Compound & Case & Functional & Remark & Activation barrier from the adsorbed reactant [eV] \\
\hline
the reaction BHOC(CH3)(CHC(CH3)(O))* → acac* + BH* on Ru(10-15) & acac: acetylacetonate & optB88-vdW//rev-vdW-DF2 & the same calculation in rev-vdW-DF2 missed its lab check & 0.65 \\
the reaction Si2H6* → 2 SiH3* on Mo(110) precovered with 10.7 F per nm² & 1.12 nm² cell & optB88-vdW//rev-vdW-DF2 & the same calculation in rev-vdW-DF2 missed its lab check on clean surfaces' barriers; the layer rearranges into a higher form than its reference, and a lower one may exist; an adsorbed state may be short-lived; it may split as it lands; the layer has a lower arrangement that the search missed; only an estimate, as no saddle converged; further bonds break past the saddle & 0.56 \\